First-principles data

* trigonal NiSrSeO6 (P312), at 2 GPa: r²SCAN lowest q = 0 optical phonon frequency ν_opt (minus sign if imaginary) 132.2 1/cm, ⟨ε_∞⟩ 5.014, directionally averaged long-wavelength refractive index 2.239
* cubic AlNiAs (F-43m): HISS lowest q = 0 optical phonon frequency ν_opt (minus sign if imaginary) 214.3 1/cm
* InSiS3 (P-31m), -0.5% biaxial strain in the (0001) plane: rVV10 lowest q = 0 optical phonon frequency ν_opt (minus sign if imaginary) 44.52 1/cm
* In2O3 (C2/m), +1.5% uniaxial strain along [100]: GGA-PBEsol lowest q = 0 optical phonon frequency ν_opt (minus sign if imaginary) 66.22 1/cm